{"formula": "MgZnTe2", "sg": "P-4m2", "xc": "PBEsol+D3", "remark": "doubtful: it includes the strain energy of another functional's geometry", "mixing enthalpy with respect to F-43m ZnTe and F-43m MgTe [meV atom⁻¹]": 21.62}